Simulation summary

HISS predicts that MgCd$_{4}$Se$_{5}$ in #160 ((0001)-plane biaxial strain: +2.4%, cell clamped out of plane) has a theoretical electronic band gap of 2.03 eV.
BLYP predicts that ReNiB$_{2}$ in #38 has a theoretical electronic band gap of 0.00 eV.